Simulation summary

We ran r2SCAN on r2SCAN+rVV10 geometries on a surface Cu atom (bonded to 9 Cu, and to C of the adsorbate; 0.1 Å above the adsorbate-free surface's top heavy atom; one of 2 alike) beside intact adsorbed C2F4 on bare Cu(111) surface (adsorbed at an areal density of 1.14/nm²) and found that its Bader charge of Cu (ground state) is 0.10 e and its Bader charge of Cu (with the core hole, counting its charge) is 0.58 e.